First-principles data

bare Rh(111), surface Rh atom (bonded to 9 Rh, and to C of the adsorbate; 0.1 Å above the adsorbate-free surface's top heavy atom; one of 2 alike) beside reacted Cr(CO)6 (split into C4CrO4 (on Rh) and 2 × CO (on Rh)), coverage 1.01 per nm² | r2SCAN ΔSCF on r2SCAN+rVV10 geometries (remark: its lab check passed, but had no case like this; other products may be lower) | core-level Rh 3d5/2 binding energy (from the Fermi level, calibrated to one measured line): 306.83 eV | core-level Rh 3d5/2 binding-energy shift (relative to the substrate's own line): -0.39 eV | initial-state part of the Rh 3d5/2 shift (relative to the substrate's own line): -0.52 eV | final-state (screening) part of the Rh 3d5/2 shift (relative to the substrate's own line): 0.13 eV